## LiGeBiTe3 in P3m1, trigonal, neutral Li monovacancy, vs. pure elements, 24 atoms/cell
DFT (PBEsol) results
defect formation energy: 1.79 eV

## rhombohedral Sb2Te3 in R-3m, Cr substituting for Sb, 1 in 14
r²SCAN+rVV10 results
substitution energy: -0.56 eV

## Zr4AuGaN2 in P-6m2, hexagonal, (11-20) facet, film thickness 8.1 Å
BEEF-vdW results
calculated band gap: 0.00 eV

## Cu2SiTe3 in Cm, monoclinic
r2SCAN meta-GGA results
elastic Debye temperature: 246.1 K

## SrAuCuSi2 in I-4m2, tetragonal
r²SCAN+SOC results
volume: 18.5 Å³/atom

## MnZn2WO6 in R3, rhombohedral, neutral F in an interstitial position, 40-atom simulation cell
DFT (PBEsol) results
remark: not the ground state
calculated gap between filled and empty levels: 0.000 eV

## Zr5In3 in Fmmm, orthorhombic, (110) facet, film thickness 5.1 Å
DFT (PBEsol) results
density of states within about 0.2 eV of the Fermi level: 1.362 states/eV per atom

## TiMnFe4 in F-43m, cubic, neutral Ti monovacancy, vs. pure elements, 24 atoms/cell
SevenNet-l3i5 (machine-learned potential) results
defect formation energy: 3.59 eV

## Sr3Ga8 in P-1, triclinic, neutral Sr monovacancy (14-fold site), 44-atom simulation cell
r2SCAN meta-GGA results
mean outward shift of the defect site's first shell of neighbours: -0.024 Å
largest shift of a host atom: 0.084 Å

## Ba4Ga2O in P2_1/m, monoclinic, neutral Ga monovacancy (7-fold site), 28-atom simulation cell
DFT-LDA results
density of states within about 0.4 eV of the Fermi level: 0.774 states/eV per atom

## InAlPSb in P3m1, trigonal, (11-20) facet, film thickness 4.2 Å
HISS results
calculated band gap: 2.45 eV

## BaPbMgF6 in Cmcm, orthorhombic
DFT (PBEsol) results
mean electron mass: 0.78 m_e

## ScMnSi in P4/nmm, tetragonal
r2SCAN meta-GGA results
bulk modulus: 116 GPa

## B3N2P in I-4m2, tetragonal, (100) facet, film thickness 6.9 Å
HSE06 hybrid DFT results
electron affinity: 4.19 eV

## Cu3ZnAl2 in Imma, orthorhombic, (001) facet, film thickness 12.5 Å
vdW-DF2 results
density of states within about 0.2 eV of the Fermi level: 0.275 states/eV per atom

## Y2C in P-3m1
r2SCAN meta-GGA results
density of states within about 0.2 eV of the Fermi level: 0.861 states/eV per atom
mean Fermi velocity: 2.252 10⁵ m/s